- melt-quenched amorphous Hf0.46Al0.44Ta0.1O1.83: r²SCAN with HSE06's shift (remark: a learned potential made the glass) computed Tauc bandgap E_g 5.25 eV, index of refraction at 633 nm 1.933
- melt-quenched amorphous Al0.56Si0.44OxNy (N/(N+O) = 0.14): r²SCAN with HSE06's shift (remark: a learned potential made the glass) computed Tauc bandgap E_g 5.71 eV, index of refraction at 633 nm 1.647